Relaxed structures from a DFT study of Ag on Zn's site next to interstitial H in ZnS (F-43m)

They can include metastable forms and reference structures, such as a clean host or a free molecule. Learned potentials proposed many of the starting structures, and made any amorphous part.

A periodic cell (AgHS128Zn127, charge +1, net moment 1 μB), relaxed in HSE06:
257
Lattice="-10.8504 10.8504 10.8504 10.8504 -10.8504 10.8504 10.8504 10.8504 -10.8504" pbc="T T T"
Zn 8.158 10.818 -8.155
S 6.785 9.495 -6.784
S 9.483 12.205 -6.802
Zn 5.431 5.394 -5.396
Zn 10.85 5.426 -5.424
Zn 8.149 8.133 -5.416
Zn 5.421 10.847 -5.417
Zn 10.848 10.85 -5.433
Zn 8.134 13.56 -5.432
S 4.066 4.057 -4.054
S 9.485 4.076 -4.073
S 14.898 4.122 -4.111
S 6.778 6.784 -4.072
S 12.196 6.798 -4.076
S 9.49 9.503 -4.074
S 6.78 12.206 -4.077
S 4.077 14.916 -4.074
Zn 16.266 2.808 -2.775
Zn 5.428 2.706 -2.703
Zn 10.832 2.725 -2.712
Zn 2.717 5.426 -2.706
Zn 8.133 5.43 -2.71
Zn 13.548 5.45 -2.717
Zn 5.425 8.138 -2.709
Zn 10.844 8.149 -2.713
Zn 2.712 10.851 -2.709
Zn 8.134 10.853 -2.712
Zn 5.427 13.56 -2.712
Zn 2.723 16.27 -2.713
S 4.069 1.354 -1.352
S 9.49 1.359 -1.356
S 14.77 1.563 -1.44
S 1.361 4.072 -1.351
S 6.78 4.073 -1.355
S 12.154 4.122 -1.365
S 4.07 6.785 -1.355
S 9.473 6.805 -1.361
S 1.359 9.496 -1.355
S 6.775 9.501 -1.359
S 4.075 12.201 -1.359
S 9.49 12.207 -1.358
S 1.379 14.899 -1.361
S 6.781 14.916 -1.358
Zn 10.827 0.003 0.005
Zn 2.72 2.716 0.003
Zn 8.131 2.717 0.001
Zn 13.471 2.816 0.04
Zn 0.016 5.442 -0.004
Zn 5.425 5.43 0.003
Zn 10.813 5.464 0.007
Zn 2.717 8.143 0.002
Zn 8.125 8.152 0.006
Zn 5.423 10.849 0.004
Zn 0.004 10.851 0.003
Zn 10.845 10.852 0.001
Zn 2.726 13.55 0.006
Zn 8.127 13.552 0
Zn 0.038 16.239 0.007
Zn 5.426 16.271 0.001
H 15.502 -0.773 0.827
S 4.07 -1.354 1.352
S 1.361 1.358 1.356
S 6.78 1.358 1.355
S 12.184 1.369 1.361
S 17.674 1.399 1.356
S -1.34 4.086 1.359
S 4.07 4.074 1.36
S 9.483 4.078 1.356
S 14.908 4.098 1.356
S 1.363 6.789 1.362
S 6.776 6.789 1.361
S 12.199 6.793 1.356
S -1.352 9.496 1.36
S 4.069 9.495 1.363
S 9.489 9.5 1.36
S 1.363 12.202 1.361
S 6.776 12.202 1.362
S -1.348 14.908 1.356
S 4.074 14.915 1.36
S 1.367 17.625 1.356
S -1.328 20.334 1.356
S 14.709 -1.566 1.575
Zn 5.428 -2.705 2.704
Zn 2.72 0.002 2.71
Zn 8.129 0.003 2.714
Zn 0.01 2.714 2.71
Zn 5.424 2.713 2.711
Zn 10.822 2.732 2.726
Zn 16.242 2.734 2.696
Zn 2.716 5.429 2.716
Zn 8.128 5.431 2.714
Zn 13.548 5.451 2.724
Zn 0.003 8.142 2.716
Zn 5.423 8.142 2.719
Zn 10.847 8.147 2.713
Zn 2.716 10.849 2.719
Zn -2.713 10.85 2.711
Zn 8.135 10.851 2.718
Zn 0.005 13.554 2.714
Zn 5.425 13.561 2.718
Zn -2.694 16.248 2.726
Zn 2.721 16.273 2.713
Zn 0.025 18.974 2.724
Zn 13.443 0.071 2.822
S 17.63 4.059 4.049
S 4.066 -4.052 4.057
S 9.482 -4.077 4.077
S 6.78 -1.354 4.069
S 12.163 -1.376 4.106
S 1.36 -1.35 4.068
S 4.07 1.358 4.068
S 9.486 1.356 4.073
S 14.92 1.36 4.066
S 1.356 4.07 4.07
S 6.78 4.069 4.07
S 12.206 4.07 4.067
S -1.355 6.782 4.07
S 4.069 6.787 4.08
S 9.498 6.777 4.065
S -4.068 9.496 4.068
S 1.361 9.495 4.08
S 6.78 9.496 4.08
S -1.357 12.206 4.07
S 4.07 12.206 4.08
S 9.491 12.205 4.075
S -4.07 14.912 4.073
S 1.352 14.924 4.065
S 6.779 14.917 4.075
S -1.356 17.632 4.067
Zn 5.432 -5.393 5.4
Zn 10.847 -5.428 5.429
Zn 2.715 -2.705 5.425
Zn 8.132 -2.707 5.427
Zn 5.425 0.002 5.426
Zn 2.712 2.71 5.422
Zn 8.131 2.712 5.429
Zn 13.557 2.725 5.434
Zn -0.001 5.425 5.424
Zn 5.422 5.418 5.421
Zn 10.851 5.426 5.427
Zn 16.275 5.424 5.418
Zn -2.716 8.138 5.422
Zn 2.715 8.141 5.434
Zn 8.145 8.133 5.414
Zn -0.008 10.848 5.421
Zn -5.424 10.851 5.426
Zn 5.434 10.859 5.432
Zn -2.713 13.557 5.429
Zn 2.707 13.571 5.414
Zn 13.554 -2.721 5.451
Zn 10.819 0.007 5.454
S 9.547 9.473 6.739
S 9.493 -6.781 6.788
S 6.779 -4.061 6.782
S 12.199 -4.076 6.792
S 4.067 -1.351 6.782
S 9.481 -1.359 6.796
S 14.917 -1.357 6.779
S 1.35 1.357 6.774
S 6.779 1.356 6.785
S 12.209 1.354 6.778
S -1.361 4.065 6.772
S 4.069 4.066 6.781
S 9.5 4.06 6.778
S -4.069 6.776 6.774
S 1.357 6.783 6.787
S 6.796 6.768 6.777
S 12.222 6.771 6.774
S -6.777 9.493 6.782
S -1.36 9.495 6.781
S 4.078 9.504 6.807
S -4.07 12.205 6.785
S 1.343 12.222 6.777
S 6.783 12.209 6.807
Zn 10.868 -8.128 8.132
Zn 8.147 -5.407 8.132
Zn 5.423 -2.705 8.138
Zn 10.85 -2.708 8.145
Zn 2.707 0.002 8.135
Zn 8.13 0.004 8.148
Zn -0.007 2.708 8.133
Zn 5.423 2.708 8.139
Zn 10.855 2.708 8.14
Zn -2.718 5.419 8.133
Zn 2.707 5.411 8.129
Zn 8.15 5.408 8.138
Zn -5.424 8.133 8.135
Zn -0.015 8.132 8.129
Zn 5.427 8.111 8.119
Zn 10.875 8.123 8.134
Zn -8.131 10.849 8.138
Zn -2.718 10.849 8.139
Zn 8.232 10.842 8.075
Zn 2.685 10.853 8.119
S 6.987 9.345 9.41
S 9.511 -9.491 9.489
S 6.784 -6.764 9.489
S 4.063 -4.061 9.491
S 9.496 -4.063 9.499
S 1.351 -1.35 9.493
S 6.779 -1.355 9.499
S 4.064 1.357 9.492
S 9.498 1.355 9.496
S 1.351 4.065 9.491
S 6.783 4.065 9.494
S 9.547 6.73 9.485
S -6.776 6.777 9.493
S -1.361 6.777 9.491
S 4.075 6.774 9.495
S -9.487 9.489 9.491
S -4.069 9.49 9.492
S 1.349 9.501 9.495
Ag 5.769 11.195 10.232
Zn 8.184 -8.091 10.827
Zn 5.426 -5.403 10.843
Zn 2.707 -2.704 10.849
Zn 5.423 0.002 10.849
Zn 2.705 2.706 10.847
Zn -0.032 5.394 10.844
Zn 2.606 8.032 10.783
Zn -8.13 8.133 10.85
Zn -2.72 8.131 10.847
Zn -5.424 10.849 10.849
Zn -10.829 10.852 10.843
Zn 8.141 -2.704 10.853
Zn 8.142 2.706 10.851
Zn 5.427 5.402 10.856
Zn 8.241 8.047 10.89
S 6.783 -4.064 12.206
S 4.071 -1.355 12.202
S 1.352 1.356 12.207
S 6.782 1.356 12.205
S -1.372 4.054 12.211
S 4.065 4.062 12.207
S 1.318 6.744 12.222
S -4.07 6.778 12.207
S 6.794 6.759 12.212
S -1.364 9.491 12.207
Zn 8.138 -5.414 13.56
Zn 5.426 -2.705 13.561
Zn 2.72 0.003 13.555
Zn -0.007 2.706 13.564
Zn 5.427 2.705 13.564
Zn -2.72 5.419 13.564
Zn 2.702 5.393 13.569
Zn -0.033 8.128 13.569
Zn 5.496 8.019 13.673
S 4.075 -4.065 14.918
S 1.373 -1.359 14.907
S 4.071 1.356 14.919
S 1.347 4.057 14.928
S 4.049 6.738 14.956
Zn 2.719 -2.709 16.276
Zn 0.031 0.007 16.251
Zn -2.711 2.715 16.28
Zn 2.717 2.708 16.278
S 1.363 1.355 17.633

A periodic cell (AgHS128Zn127), relaxed in HSE06:
257
Lattice="-10.8504 10.8504 10.8504 10.8504 -10.8504 10.8504 10.8504 10.8504 -10.8504" pbc="T T T"
Zn 10.851 8.138 -8.138
Zn 8.143 10.85 -8.135
S 9.494 6.782 -6.781
S 14.905 6.78 -6.769
S 6.792 9.496 -6.771
S 12.203 9.495 -6.781
Zn 5.424 5.426 -5.423
Zn 10.848 5.424 -5.426
Zn 8.145 8.136 -5.418
Zn 13.554 8.141 -5.418
Zn 5.428 10.85 -5.42
S 14.919 4.07 -4.069
S 6.781 6.782 -4.068
S 12.202 6.78 -4.067
S 9.496 9.497 -4.067
S 6.781 12.207 -4.07
S 4.068 14.92 -4.07
Zn 5.404 2.73 -2.712
Zn 10.849 2.718 -2.714
Zn 16.299 2.737 -2.719
Zn 8.137 5.424 -2.715
Zn 13.563 5.428 -2.715
Zn 5.424 8.138 -2.712
Zn 10.849 8.14 -2.714
Zn 8.138 10.854 -2.712
Zn 5.405 13.543 -2.715
Zn 2.716 16.276 -2.712
S 4.065 1.358 -1.357
S 9.48 1.365 -1.36
S 6.777 4.074 -1.36
S 12.206 4.07 -1.357
S 4.066 6.784 -1.356
S 9.496 6.78 -1.361
S 14.918 6.781 -1.358
S 6.782 9.495 -1.359
S 12.202 9.496 -1.361
S 4.055 12.194 -1.356
S 14.951 1.389 -1.344
S 6.742 14.88 -1.343
Zn 5.418 0 0
Zn 16.297 0.005 0.004
Zn 2.709 2.711 -0.002
Zn 8.125 2.724 0.002
Zn 13.567 2.735 0.004
Zn 0 5.426 0.004
Zn 5.423 5.428 -0.002
Zn 10.848 5.428 0
Zn 2.709 8.137 0.003
Zn 8.144 8.141 -0.008
Zn 13.554 8.137 -0.008
Zn -0.002 10.848 0.003
Zn 5.423 10.848 -0.003
Zn 2.71 13.561 -0.003
Zn 8.131 13.556 0.007
Zn 5.417 16.27 0.007
Zn 10.772 0.096 0.096
S 1.356 1.343 1.343
S 4.073 4.064 1.347
S 6.794 6.78 1.342
S 4.065 -1.357 1.358
S 9.48 -1.36 1.365
S 14.951 -1.344 1.388
S 6.78 1.355 1.355
S 12.218 1.389 1.388
S 17.639 1.362 1.362
S -1.358 4.069 1.356
S 9.494 4.07 1.356
S 14.924 4.076 1.362
S 1.356 6.78 1.359
S 12.205 6.781 1.355
S -1.358 9.494 1.359
S 4.069 9.493 1.353
S 9.496 9.494 1.354
S 1.355 12.208 1.353
S 6.775 12.198 1.362
S 4.059 14.914 1.361
S 1.356 17.635 1.354
Zn 5.404 -2.712 2.73
Zn 10.849 -2.713 2.717
Zn 16.299 -2.719 2.736
Zn 2.709 -0.002 2.711
Zn 8.125 0.002 2.723
Zn 13.567 0.005 2.735
Zn -0.003 2.693 2.693
Zn 5.424 2.711 2.711
Zn 10.843 2.737 2.737
Zn 16.28 2.718 2.718
Zn -2.709 5.43 2.717
Zn 2.719 5.419 2.705
Zn 8.137 5.427 2.712
Zn 13.562 5.431 2.716
Zn -0.005 8.134 2.719
Zn 5.442 8.138 2.692
Zn 10.85 8.139 2.712
Zn 8.14 10.848 2.712
Zn 2.712 10.85 2.706
Zn 0 13.58 2.691
Zn 5.423 13.561 2.712
Zn -2.711 16.276 2.711
Zn 2.71 16.279 2.711
S 1.369 4.03 4.03
S 4.103 6.773 4.034
S -1.365 12.242 4.033
S 14.918 -4.069 4.07
S 6.777 -1.359 4.073
S 12.206 -1.357 4.07
S 4.074 1.347 4.063
S -1.358 1.356 4.069
S 9.494 1.356 4.07
S 14.924 1.362 4.076
S -4.067 4.071 4.071
S 6.788 4.064 4.063
S 12.208 4.08 4.08
S -1.358 6.781 4.076
S 9.493 6.782 4.069
S 1.359 9.498 4.062
S 6.785 9.491 4.065
S 12.207 9.491 4.07
S 4.067 12.205 4.068
S 9.492 12.193 4.082
S 1.353 14.924 4.064
S 6.775 14.914 4.076
Zn 5.424 -5.423 5.425
Zn 10.848 -5.425 5.424
Zn 8.137 -2.715 5.424
Zn 13.563 -2.714 5.428
Zn 0 0.004 5.426
Zn 5.424 -0.002 5.428
Zn 10.848 0 5.428
Zn -2.709 2.717 5.429
Zn 2.719 2.706 5.419
Zn 8.137 2.712 5.427
Zn 13.562 2.716 5.431
Zn -5.421 5.429 5.429
Zn 0.031 5.389 5.39
Zn 5.427 5.418 5.418
Zn 10.848 5.433 5.433
Zn 2.735 8.126 5.38
Zn 8.136 8.136 5.425
Zn -2.749 8.169 5.389
Zn 10.853 10.842 5.432
Zn -0.012 10.874 5.38
Zn 5.435 10.853 5.413
Zn -2.721 13.566 5.418
Zn 2.714 13.574 5.413
S 1.498 6.665 6.665
S -1.473 9.636 6.665
S 9.494 -6.781 6.781
S 14.905 -6.769 6.78
S 6.781 -4.068 6.781
S 12.202 -4.066 6.779
S 4.066 -1.356 6.784
S 9.496 -1.361 6.779
S 14.918 -1.358 6.781
S 6.794 1.343 6.78
S 1.356 1.359 6.78
S 12.205 1.355 6.781
S 4.103 4.034 6.773
S -1.358 4.076 6.781
S 9.494 4.069 6.782
S -4.063 6.781 6.781
S 6.778 6.779 6.779
S 12.209 6.784 6.784
S -6.779 9.494 6.78
S 4.077 9.49 6.768
S 9.492 9.49 6.784
S -4.105 12.242 6.773
S 1.352 12.216 6.768
S 6.782 12.207 6.782
S -1.359 14.917 6.779
Ag -0.422 7.717 7.718
Zn 10.851 -8.138 8.138
Zn 8.145 -5.417 8.136
Zn 13.554 -5.418 8.141
Zn 5.424 -2.712 8.138
Zn 10.849 -2.714 8.139
Zn 2.709 0.003 8.136
Zn 8.144 -0.008 8.141
Zn 13.554 -0.008 8.137
Zn -0.005 2.719 8.134
Zn 5.442 2.692 8.138
Zn 10.85 2.712 8.139
Zn 2.735 5.38 8.126
Zn 8.136 5.425 8.136
Zn -5.42 8.134 8.134
Zn 5.43 8.137 8.137
Zn 10.852 8.137 8.137
Zn -8.135 10.848 8.137
Zn -2.759 10.874 8.126
Zn 2.808 10.946 8.06
Zn 8.14 10.851 8.136
Zn -2.749 5.389 8.169
H 0.773 8.914 8.911
S 6.792 -6.77 9.496
S 12.203 -6.78 9.495
S 9.496 -4.067 9.497
S 6.782 -1.359 9.495
S 12.202 -1.36 9.496
S -1.358 1.359 9.494
S 4.07 1.353 9.493
S 9.496 1.354 9.494
S 1.359 4.062 9.497
S 6.786 4.065 9.491
S 12.207 4.07 9.491
S -6.779 6.78 9.494
S 4.077 6.768 9.49
S 9.492 6.784 9.489
S -4.077 9.498 9.497
S 6.782 9.494 9.493
S 12.208 9.49 9.49
S 9.493 12.206 9.493
S -1.473 6.665 9.637
S 1.557 9.695 9.695
Zn 8.143 -8.134 10.85
Zn 5.428 -5.42 10.85
Zn -0.002 0.003 10.848
Zn 5.423 -0.003 10.848
Zn 8.14 2.712 10.848
Zn 10.853 5.432 10.842
Zn -8.135 8.137 10.848
Zn 10.849 10.842 10.842
Zn 8.138 -2.712 10.854
Zn 2.712 2.706 10.85
Zn -0.012 5.379 10.874
Zn 5.435 5.413 10.853
Zn -2.759 8.126 10.873
Zn 2.807 8.06 10.946
Zn 8.14 8.136 10.851
S 6.781 -4.069 12.206
S 4.055 -1.356 12.194
S 1.355 1.353 12.208
S 6.776 1.362 12.197
S -1.365 4.033 12.242
S 4.067 4.069 12.205
S 9.492 4.082 12.193
S -4.105 6.773 12.242
S 1.352 6.768 12.215
S 6.782 6.782 12.206
S 9.493 9.493 12.205
Zn 5.405 -2.715 13.543
Zn 2.71 -0.003 13.561
Zn 8.131 0.007 13.556
Zn 0 2.692 13.58
Zn 5.423 2.712 13.561
Zn -2.721 5.418 13.565
Zn 2.714 5.413 13.574
S 4.068 -4.07 14.92
S 6.742 -1.343 14.88
S 4.059 1.362 14.914
S 1.353 4.065 14.924
S 6.775 4.076 14.914
S -1.359 6.779 14.916
Zn 2.716 -2.712 16.276
Zn 5.417 0.007 16.27
Zn -2.711 2.712 16.276
Zn 2.71 2.712 16.279
S 1.356 1.354 17.634

A periodic cell (AgHS128Zn127, charge -2), relaxed in HSE06:
257
Lattice="-10.8504 10.8504 10.8504 10.8504 -10.8504 10.8504 10.8504 10.8504 -10.8504" pbc="T T T"
S 9.496 9.501 -9.495
Zn 10.857 8.144 -8.142
Zn 8.134 10.847 -8.135
S 6.783 9.489 -6.778
Zn 5.428 5.423 -5.414
Zn 10.845 5.435 -5.436
Zn 8.136 8.13 -5.42
Zn 5.431 10.847 -5.415
Zn 8.138 13.558 -5.434
S 4.08 4.064 -4.061
S 9.488 4.098 -4.097
S 6.79 6.776 -4.064
S 12.201 6.781 -4.07
S 4.077 9.486 -4.063
S 9.494 9.5 -4.075
S 6.79 12.207 -4.064
S 4.072 14.92 -4.068
Zn 5.475 2.745 -2.659
Zn 2.726 5.424 -2.713
Zn 8.102 5.379 -2.671
Zn 13.559 5.422 -2.712
Zn 5.429 8.124 -2.711
Zn 10.844 8.138 -2.717
Zn 2.728 10.847 -2.704
Zn 8.141 10.848 -2.708
Zn 5.425 13.565 -2.714
S 12.209 4.072 -1.365
S 4.079 6.774 -1.352
S 9.489 6.794 -1.374
S 1.362 9.489 -1.355
S 6.785 9.492 -1.356
S 1.357 14.921 -1.355
S 6.78 14.918 -1.361
S 4.065 17.629 -1.361
S 6.847 4.017 -1.3
S 17.632 4.054 -1.344
S 12.191 9.495 -1.344
S 4.081 12.206 -1.348
Zn 0.011 0.003 0.002
Zn 16.26 -0.001 0.003
Zn 2.73 2.715 -0.002
Zn 13.596 2.725 -0.015
Zn 18.987 2.702 0.009
Zn 0.005 5.424 -0.002
Zn 5.47 5.372 -0.034
Zn 10.862 5.459 -0.015
Zn 2.722 8.128 -0.006
Zn 8.136 8.123 0.003
Zn 5.434 10.847 0.003
Zn 10.839 10.85 0.009
Zn 2.711 13.56 -0.005
Zn 10.531 0.307 0.299
Zn 8.442 2.396 0.297
S 6.614 1.406 1.306
H 9.55 1.414 1.262
S 1.364 1.357 1.357
S 12.341 1.394 1.387
S 17.629 1.351 1.362
S -1.353 4.064 1.355
S 4.035 4.109 1.352
S 14.939 4.09 1.358
S 9.531 4.204 1.387
S 1.345 6.794 1.353
S 6.762 6.793 1.354
S 12.227 6.802 1.358
S 4.066 9.498 1.354
S 9.488 9.491 1.362
S 1.352 12.205 1.351
S 6.787 12.209 1.355
S 4.063 14.912 1.351
S 1.349 17.626 1.351
Zn 2.736 0.001 2.712
Zn 13.591 -0.013 2.726
Zn 0.012 2.714 2.713
Zn 5.4 2.732 2.696
Zn 10.802 2.665 2.653
Zn 16.266 2.711 2.714
Zn 2.702 5.443 2.712
Zn 13.556 5.419 2.722
Zn 8.124 5.454 2.726
Zn -0.004 8.147 2.711
Zn 5.418 8.136 2.711
Zn 10.848 8.129 2.714
Zn -2.715 10.849 2.714
Zn 8.133 10.848 2.716
Zn 2.709 10.85 2.71
Zn -0.01 13.554 2.712
Zn 5.431 13.57 2.708
Zn 2.694 16.257 2.709
Ag 8.071 -0.067 2.785
S 9.5 -4.08 4.086
S 14.927 -4.075 4.075
S 1.36 -1.355 4.067
S 12.214 -1.361 4.073
S -1.353 1.354 4.063
S 4.057 1.363 4.086
S 14.939 1.357 4.092
S -4.067 4.069 4.065
S 1.352 4.077 4.074
S 6.776 4.077 4.073
S 12.214 4.077 4.065
S -1.355 6.775 4.057
S 4.062 6.79 4.075
S 9.494 6.802 4.092
S 1.356 9.496 4.066
S 6.775 9.497 4.072
S -1.362 12.202 4.069
S 4.078 12.206 4.055
S 1.343 14.907 4.065
S -1.357 17.641 4.055
S 4.029 17.593 4.073
S 6.639 -1.497 4.212
S 9.571 1.434 4.179
Zn 5.42 -5.422 5.428
Zn 10.851 -5.426 5.428
Zn 2.715 -2.717 5.428
Zn 8.12 -2.735 5.445
Zn 13.559 -2.709 5.42
Zn 0.006 0 5.421
Zn 5.402 -0.016 5.445
Zn 10.859 0.024 5.429
Zn 2.711 2.714 5.428
Zn 8.161 2.722 5.429
Zn 13.548 2.723 5.416
Zn 0.004 5.437 5.434
Zn 5.428 5.422 5.42
Zn 10.86 5.411 5.416
Zn 16.271 5.425 5.422
Zn -2.711 8.126 5.417
Zn 2.71 8.142 5.437
Zn 8.134 8.144 5.435
Zn 13.562 8.134 5.422
Zn -0.002 10.849 5.436
Zn 5.417 10.85 5.43
Zn 10.845 10.852 5.417
Zn -2.715 13.561 5.436
Zn 2.721 13.558 5.414
S 6.776 -4.109 6.821
S 12.213 -4.074 6.785
S 4.028 -1.361 6.821
S 9.501 -1.366 6.782
S 1.348 1.36 6.787
S 6.772 1.364 6.782
S 12.24 1.358 6.811
S -1.356 4.059 6.768
S 4.063 4.076 6.785
S 9.495 4.103 6.811
S -4.074 6.776 6.773
S 1.35 6.794 6.79
S 6.773 6.791 6.787
S 12.207 6.786 6.782
S -1.352 9.464 6.756
S 4.063 9.504 6.786
S 9.493 9.503 6.786
S -4.1 12.211 6.756
S 1.385 12.201 6.754
S 6.787 12.208 6.775
S 4.068 14.914 6.78
Zn 10.855 -8.139 8.14
Zn 5.42 -2.717 8.132
Zn 10.85 -2.712 8.13
Zn 8.138 0.001 8.111
Zn -0.002 2.718 8.14
Zn 5.425 2.713 8.13
Zn 10.853 2.716 8.124
Zn -2.71 5.418 8.121
Zn 2.711 5.439 8.138
Zn 8.134 5.441 8.146
Zn 13.563 5.426 8.133
Zn -5.421 8.143 8.14
Zn 5.41 8.142 8.139
Zn 10.851 8.139 8.136
Zn -2.738 10.826 8.08
Zn 8.135 10.854 8.142
Zn 0.019 13.583 8.075
Zn 5.424 13.557 8.133
Zn 8.139 -5.446 8.156
Zn 2.691 0.002 8.156
Zn 0.032 8.188 8.191
Zn 2.666 10.816 8.18
S -1.357 12.207 9.286
S 9.497 -9.495 9.498
S 12.206 -6.78 9.491
S 4.068 -4.069 9.497
S 9.498 -4.072 9.496
S 6.783 -1.354 9.486
S -1.358 1.36 9.498
S 4.065 1.361 9.496
S 9.493 1.356 9.485
S 1.357 4.069 9.491
S 6.775 4.075 9.495
S -1.351 6.75 9.455
S 4.06 6.792 9.499
S 9.492 6.794 9.503
S -4.075 9.489 9.481
S 6.779 9.498 9.494
S 12.205 9.494 9.489
S 1.304 9.56 9.55
S -6.813 12.212 9.455
S 4.08 12.202 9.476
Zn 8.141 -2.707 10.84
Zn 5.43 0.004 10.84
Zn 10.85 0 10.838
Zn 2.711 2.718 10.848
Zn 8.137 2.713 10.838
Zn 0.002 5.443 10.848
Zn 5.415 5.435 10.845
Zn 10.847 5.424 10.846
Zn -2.699 8.115 10.829
Zn 2.659 8.183 10.816
Zn -5.448 10.865 10.829
Zn 5.432 -5.418 10.85
Zn 2.719 -2.705 10.85
Zn -2.71 2.725 10.852
Zn -5.427 5.426 10.851
Zn -8.138 8.136 10.851
Zn 8.134 8.147 10.853
S 6.791 -4.061 12.203
S 9.492 -1.351 12.201
S 4.076 -1.346 12.203
S 1.351 1.361 12.205
S 6.787 1.355 12.201
S -1.356 4.077 12.208
S 4.081 4.059 12.204
S 9.491 4.065 12.202
S 1.396 6.749 12.202
S -4.086 6.771 12.201
S 6.785 6.779 12.204
S -1.307 9.327 12.156
S -6.792 9.477 12.201
S 4.079 9.476 12.205
Zn 0.019 8.113 13.546
Zn 8.139 -5.43 13.557
Zn 5.427 -2.71 13.559
Zn 2.707 0.002 13.557
Zn 0 2.725 13.563
Zn 5.433 2.709 13.562
Zn -2.713 5.45 13.563
Zn 2.729 5.416 13.562
Zn 8.137 5.423 13.561
Zn -5.445 8.119 13.579
Zn 5.423 8.131 13.561
S 4.074 -4.063 14.915
S 1.355 -1.354 14.916
S 6.779 -1.358 14.915
S -1.359 1.36 14.913
S 4.061 1.358 14.908
S -4.069 4.074 14.917
S 1.364 4.065 14.924
S 6.782 4.07 14.916
Zn 5.413 0.003 16.267
Zn -2.713 2.719 16.271
Zn 2.724 2.718 16.284
S 4.063 -1.361 17.623
S 1.346 1.357 17.618
S -1.354 4.061 17.637
Zn 2.704 0.003 18.972
